First-principles data

rev-vdW-DF2 run on reaction Sc(Me-amd)Cp2* → ScCp2* + Me-amd* on Al/Sc-terminated Al3Sc(111) precovered with 6.9 H per nm², 2.03 nm² cell, Me-amd: N,N'-dimethylacetamidinate (remark: this method missed its lab check on clean surfaces' barriers; the search may have missed a lower arrangement of the layer; only an estimate, as no saddle converged; the clean surface's value is doubtful; further bonds break past the saddle; it binds differently on the clean surface) finished: transition-state destabilization relative to the clean surface, both energies referenced to the gas (positive = less stable) = 1.18 eV
DD-PBE0 on HSE06 geometries run on aluminium nitride, B_Al–V_Al pair, charge -1, spin 1, about C1 symmetry, nucleus: B with 4 N at 1.59 to 1.66 Å, part of the defect, 1.59 Å from the atom with the most spin finished: ¹¹B Fermi contact term A_iso = -11.7 MHz, axial part b of the boron-11 hyperfine tensor (where A∥ = a + 2b) = 1.34 MHz, e²qQ/h for ¹¹B = -0.34 MHz, Voronoi spin population of the atom = -0.012 electrons
r2SCAN+rVV10//rev-vdW-DF2 run on N2(ads) → 2 N(ads) on Mo(321) covered with 12.6 NH nm⁻², supercell area of 1.11 nm² (remark: not checked against measurements) finished: ΔE of reaction with adsorbates at infinite separation = -2.11 eV
LAK on r2SCAN geometries run on amorphous In-Ga-Zn oxide (In:Ga:Zn = 10:1:1), O atom (bonded to 3 In; 2.70 Å from the defect) at an O vacancy (charge +2; the missing O was bonded to 4 In; nearest metals In at 2.3 Å, In at 2.5 Å, In at 2.5 Å, In at 3.1 Å and In at 3.6 Å) (remark: such values missed their lab check; a learned potential made the glass) finished: C_Q(¹⁷O) = 4.55 MHz